Simulation summary

In3ScO6 (No. 146), on the lattice of In3GaO6 | mBJ | CBM effective mass 0.38 mₑ
cubic AlLaO3 | r2SCAN+rVV10 | CBM effective mass 0.54 mₑ
berlinite AlPO4, +1.2% shear strain between [1-100] and [11-20] | optB88-vdW | CBM effective mass 0.54 mₑ
ScAlN2 (No. 8), -1.5% biaxial strain in the (010) plane | SCAN | CBM effective mass 1.17 mₑ
LaP3O8 (No. 8) | GGA-PBEsol (remark: doubtful) | CBM effective mass 4.57 mₑ
half-Heusler ScPdSb | r²SCAN | CBM effective mass 0.81 mₑ
Cs4BiTaCl12 (No. 166) | GGA-PBE (remark: doubtful: the result may have an error that comes from the set-up or the analysis) | CBM effective mass 5.03 mₑ
Hf3SnO8 (No. 121) | GGA-PBE | CBM effective mass 0.67 mₑ
Si2GeN4 (P21/m), -2% uniaxial strain along [100] | GGA-PBE | CBM effective mass 0.50 mₑ
B2 TlBr | r²SCAN | CBM effective mass 0.22 mₑ [measured: electron mass 0.525 m_e (CsCl structure, polaron mass, R point)]
MgZnW2O8 (No. 3), +3% biaxial strain in the (001) plane | GGA-PBE | CBM effective mass 1.45 mₑ
HfSiO4 (P-421m), at 10 GPa | WC | CBM effective mass 1.50 mₑ
Ba3AsPO8 (No. 160), +4.5% uniaxial strain along [0001] | GGA-PBE | CBM effective mass 0.49 mₑ
Ga2AlAs3 (No. 156) | GGA-PBEsol | CBM effective mass 0.05 mₑ
PbSi2N4 (No. 122) | GGA-PBE | CBM effective mass 0.27 mₑ
CdZnSn2O6 (No. 146) | GGA-PBEsol | CBM effective mass 0.17 mₑ
Cd5Se2Te3 (No. 119) | LDA | CBM effective mass 0.04 mₑ
Li2TaAsO6 (No. 83) | BLYP+U | CBM effective mass 0.32 mₑ
Cs2Tl2Br3F3 (No. 160) | LDA | CBM effective mass 0.49 mₑ
Cs3LuCl3Br3 (R3m) | GGA-PBEsol | CBM effective mass 0.42 mₑ
eskolaite (Cr2O3), +1.5% uniaxial strain along [11-20] | GGA-PBEsol (remark: doubtful: the k-points may have missed a band edge, or a crossing of bands) | CBM effective mass 1.83 mₑ
vacancy-ordered double perovskite Cs2GeCl6, on the lattice of Cs2SnCl6 | GGA-PBE | CBM effective mass 0.82 mₑ
KScTi2O6 (No. 38), at 10 GPa | GGA-PBE | CBM effective mass 1.55 mₑ
ZrTiO4 (No. 65), +2% biaxial strain in the (001) plane, other dimensions held | GGA-PBE (remark: doubtful) | CBM effective mass 0.96 mₑ
LiAuO (No. 67) | revPBE | CBM effective mass 0.56 mₑ
SnGe3O8 (Cmmm), +2.4% uniaxial strain along [010] | GGA-PBEsol | CBM effective mass 0.20 mₑ
BaSnF4 (P21) | GGA-PBEsol | CBM effective mass 0.96 mₑ
Ga4AlAs5 (No. 82) | GGA-PBE | CBM effective mass 0.05 mₑ
Ag2BrI (No. 12) | GGA-PBE | CBM effective mass 0.18 mₑ
Li2BiNbO6 (No. 146) | r²SCAN | CBM effective mass 0.71 mₑ
CdZn3S2Se2 (No. 35) | GGA-PBE | CBM effective mass 0.12 mₑ
PbMg3S4 (R3m), at 1 GPa | GGA-PBE | CBM effective mass 0.80 mₑ